crystal; symmetry; system; functional; remark; result
LaNiRuGe2; I-4m2; (100) surface, 12.2 Å film; SOGGA; doubtful: it includes the strain energy of another functional's geometry; surface energy per unit area 1.7 J/m²
monoclinic Mg3SSe2; Cc, No. 9; Te(S) defect, 1 in 6; PET-MAD-S 1.6 (machine-learned potential); -; energy of substitution 1.4 eV
monoclinic Pt3Ta2S2Se8; C2/m, No. 12; -; PET-MAD-S 1.6 (machine-learned potential); doubtful: it includes the strain energy of another functional's geometry; ΔHf -0.6 eV/atom
orthorhombic SiTe; Cmc2_1, No. 36; 2D form, 3 layers; DFT-LDA; -; E_vac − E_VBM 4.3 eV
TiW7; Im-3m; neutral W vacancy (next to 2 Ti and 6 W), 32-atom cell; LAK; -; DOS within ~0.4 eV of EF 0.545 states/eV per atom
monoclinic In2Cs2As2O; C2/m, No. 12; Se(As) defect, 1 in 8; hybrid DFT (HSE06); doubtful: it includes the strain energy of another functional's geometry; energy of substitution -0.2 eV
rhombohedral Y2MgGeO6; R-3, No. 148; -; DFT (PBEsol); -; bulk modulus K 137 GPa
Ir3FeRu; -; (001) thin film, about 10 Å thick (on the ordered crystal's own axes); vdW-DF-C09; -; net magnetization 0.3 Bohr magnetons per atom
tetragonal In2PdIrBa; P4/nmm, No. 129; (100)-oriented surface, 4.7 Å film; hybrid DFT (HSE06); doubtful; DOS within ~0.2 eV of EF 0.378 states/eV per atom
hexagonal CuPd3; P6_3/mmc, No. 194; (0001)-oriented surface, 6.7 Å film; DFT-LDA; doubtful: it includes the strain energy of another functional's geometry; surface energy per unit area 1.8 J/m²
tetragonal In2CuCo; P4/mmm, No. 123; In(Cu)^0 defect, 32-atom cell; DFT (r2SCAN); -; "DOS within ~0.4 eV of EF 0.304 states/eV per atom; total magnetic moment per cell 0.000 μ_B; largest local spin magnetic moment μ_spin 1.198 μ_B"
SnGe4Se4Te; R3m; (11-20) surface, 8.0 Å film; DFT (PBEsol); -; E_vac − E_VBM 4.8 eV
monoclinic Ti8C2N; C2/m, No. 12; (001)-oriented surface, 13.4 Å film; MACE-MPA-0 (machine-learned potential); -; surface energy per unit area 1.9 J/m²
Y3Bi2S; P-3m1; (11-20) surface, 8.4 Å film; vdW-DF2; -; DOS within ~0.2 eV of EF 0.394 states/eV per atom
trigonal SnNbS3Se; P3m1, No. 156; P(S) defect (site 6 of 6), 1 in 18; HSE06+D3(BJ); -; energy of substitution 1.4 eV
NiYb2BaO5; -; (100) thin film, about 7 Å thick; PBEsol+SOC; -; work function Φ 2.3 eV
cubic CuCo4Nb; F-43m, No. 216; V(Cu)^0 defect, 24-atom cell, from the pure elements; r²SCAN+rVV10; -; formation enthalpy 2.0 eV
CuBS2; I-42d; O substituting for S, 1 in 16; DFT (PBEsol); -; energy of substitution -1.5 eV
orthorhombic RuSr2KO5; Immm, No. 71; (010)-oriented surface, 6.1 Å film; SevenNet-l3i5 (machine-learned potential); not the ground state; surface energy per unit area 0.8 J/m²
orthorhombic GaAlSc6O2; Fmmm, No. 69; -; hybrid DFT (HSE06); -; "DOS within ~0.4 eV of EF 0.401 states/eV per atom; frequency of the highest optical mode at Γ in the computed cell 528.0 1/cm; mixing enthalpy with respect to Pmmm Sc3GaO and Pmmm Sc3AlO 1.686 meV/atom"
rhombohedral Al2GaInO6; R-3, No. 148; Al(i)^0 defect, 40-atom cell; DFT (r2SCAN); -; "computed largest spacing between adjacent energy levels near the Fermi level 2.715 eV; computed gap between the highest occupied and lowest unoccupied levels 0.000 eV"
CaPd2PAs; I4mm; Bi substituting for As, 1 in 9; r²SCAN+SOC; -; DOS within ~0.4 eV of EF 0.386 states/eV per atom
orthorhombic PdMg2O4; Cmmm, No. 65; Ir(Pd) defect, 1 in 4; hybrid DFT (HSE06); -; "total magnetic moment per cell 1 μ_B; largest local spin magnetic moment μ_spin 0.607 μ_B"
ScMoO4F; C2/m; (001) surface, 14.8 Å film; MS0; -; E_vac − E_CBM 4.9 eV